Simulation summary

crystal; case; functional; remark; quadrupole coupling C_Q of ⁶⁷Zn [MHz]
non-crystalline InGaZnO4 formed by cooling at 270 kelvin per picosecond; Zn atom (bonded to 4 O at 1.96 to 2.07 Å), melt-quench model no. 5, without defects; LAK on r2SCAN geometries; "such values missed their lab check; a learned potential made the glass; the sign means little, as η is near 1"; 14.7